Formula & System & Method & Remark & ⁷¹Ga quadrupolar coupling constant C_Q [MHz] \\
\hline
amorphous Ga-Zn oxide (Ga:Zn = 1:2) & Ga atom (bonded to 4 O; 3.24 Å from the defect) at interstitial H (charge -1; as H on metal; nearest metals Zn at 1.7 Å, Ga at 1.7 Å, Zn at 2.7 Å, Zn at 3.0 Å and Zn at 3.1 Å) & HSE06 on r²SCAN geometries & such values missed their lab check; a learned potential made the glass; usually not the lowest form at this charge & 17.4 \\